Calculated properties

compound & symmetry & case & method & remark & calculated Eg^dir [eV] \\
\hline
CdZn2HgSe2Te2 & Cmm2 & +4.5% shear strain between [010] and [100] & GGA-PBE & doubtful: the gap is so narrow that the bands may be crossed or inverted & 0.057 \\